Calculated properties

Q: What does DFT (PBEsol) give for the La-Ir-Zn compound La$_{4}$Ir$_{3}$Zn (No. 25) (+1.5% uniaxial strain parallel to [100])?
A: The average DOS within approximately ±0.2 eV of the Fermi level is 0.645 states/eV per atom, the ΔE vs. the undeformed cell is 1.012 meV/atom and the uniaxial stress σ (positive in tension) is 0.864 GPa.

Q: What does PBEsol+D3(BJ) give for Na$_{3}$TeF (No. 221) (+1% equibiaxial strain in (001))?
A: The m$_{e}$* is 0.23 mₑ.

Q: What does r2SCAN meta-GGA give for Fe5In2Si (Fmmm) (remark: not the ground state; doubtful: it includes the strain energy of another functional's geometry)?
A: The enthalpy of formation is 0.3 eV/atom.

Task: estimate the HSE06 hybrid DFT result for the calcium lanthanum selenide CaLaSe$_{2}$ (No. 123).
Answer: mean atomic volume 27 Å³ per atom